{"formula": "Pd2Au3Ag", "sg": "C2/m", "case": "(100) surface plane, 9.3-Å-thick slab", "xc": "SevenNet-0 (machine-learned potential)", "γ_surf [J m⁻²]": 1.0}
{"formula": "PtPdSi2", "sg": "Pmc2_1", "case": "(010) surface plane, 12.2-Å-thick slab", "xc": "DFT-PBE", "γ_surf [J m⁻²]": 1.9}
{"formula": "Co2NiSi6", "sg": "Immm", "case": "(100) surface plane, 3.8-Å-thick slab", "xc": "DFT-PBEsol", "γ_surf [J m⁻²]": 1.8}
{"formula": "tetragonal WO3", "sg": "P4/ncc", "case": "(100) surface, 10.5 Å film", "xc": "DFT-PBEsol", "γ_surf [J m⁻²]": 0.9}
{"formula": "CoAuAgGa", "sg": "P4mm", "case": "(110) surface plane, 4.1-Å-thick slab", "xc": "PET-OMat-S (machine-learned potential)", "γ_surf [J m⁻²]": 0.9}
{"formula": "CuPt-ordered In0.5Ga0.5As", "sg": "R3m", "case": "(11-20) surface plane, 6.2-Å-thick slab", "xc": "RPBE", "remark": "doubtful: it includes the strain energy of another functional's geometry", "γ_surf [J m⁻²]": 0.4}
{"formula": "ordered Ge0.5Si0.5O2", "sg": "Cmmm", "case": "(100) surface plane, 9.1-Å-thick slab", "xc": "DFT-PBEsol", "γ_surf [J m⁻²]": 1.4}
{"formula": "ordered TaW1.5Mo0.5", "sg": "Cmm2", "case": "(010) surface plane, 4.5-Å-thick slab", "xc": "DFT-PBEsol", "γ_surf [J m⁻²]": 3.1}